Simulation summary

Q: What does DFT-PBEsol give for the orthorhombic CsRbO2 (100) surface (#44) (10.5 Å thick)?
A: The ionization energy is 2.04 eV.

Q: What does r2SCAN+rVV10 give for trigonal GeSe2 (#164) (remark: doubtful)?
A: The density of states within about 0.4 eV of the Fermi level is 0.222 states/eV per atom.

Task: estimate the DFT (LDA) result for Fe on the Mo site (Fe_Mo) (next to 3 S and 3 Te) in trigonal Mo2STe3 (#156) (dopant: Fe, 12.5%) (remark: doubtful: the moment doesn't fit the electron count, so bands are partly filled on this k-mesh).
Answer: net spin moment of the cell 2.125 μB and largest spin moment on one atom 1.898 μB

Task: estimate the DFT-PBEsol result for an atomically thin sheet of In4Te2SeS.
Answer: lattice constant a 4.098 Å, mean distance to the nearest neighbour 2.688 Å, height between the outermost atoms 5.484 Å, mean distance from Se to its 3 nearest neighbours 2.677 Å and mean distance from S to its 3 nearest neighbours 2.570 Å

Q: What does DFT-HSE06 give for the neutral Te vacancy (V_Te) in rhombohedral PbSnSTe (#160) (supercell of 28 atoms)?
A: The calculated widest gap near the Fermi level is 0.511 eV, the calculated gap between filled and empty levels is 0.000 eV and the largest spin moment on one atom is 0.000 μB.

Task: estimate the DFT-PBEsol result for rhombohedral InGaScAlO6 (#146).
Answer: density 5.516 g/cm³, mean distance to the nearest neighbour 1.952 Å, lattice constant a 5.130 Å, lattice constant c 13.97 Å, mean distance from Al to its 6 nearest neighbours 1.937 Å and mean distance from Sc to its 6 nearest neighbours 2.126 Å

Task: estimate the PBE+D3(BJ) result for an atomically thin sheet of rhombohedral SnSb2Se2Te2 (#160) (1-layer-thick film).
Answer: formation energy -0.18 eV per atom

Task: estimate the PET-OMat-S+D3(BJ) (machine-learned potential) result for an atomically thin sheet of In3GaSe4.
Answer: formation energy -0.43 eV per atom

Q: What does PBE+D3(BJ) give for the trigonal GeSi2C2Sn (11-20) surface (#156) (3.5 Å thick)?
A: The ionization energy is 4.77 eV.

Task: estimate the HSE06+D3(BJ)-ATM result for S on the Br site (S_Br) in orthorhombic Te6O11Br2 (#63) (1 out of 4).
Answer: calculated widest gap near the Fermi level 1.686 eV, calculated gap between filled and empty levels 1.522 eV, net spin moment of the cell 1 μB and largest spin moment on one atom 0.638 μB

Q: What does WC give for hexagonal Be3La2As4 (#187)?
A: The formation energy is -0.50 eV per atom.

Q: What does SevenNet-0+D3(BJ) (machine-learned potential) give for CdCl2 (P-3m1)?
A: The elastic constant C44 is 3.90 GPa and the Poisson's ratio (Hill average) is 0.297.